Simulation summary

r2SCAN meta-GGA gives LaPu$_2$H$_8$ (Immm) a volume of 10.9 Å³ per atom.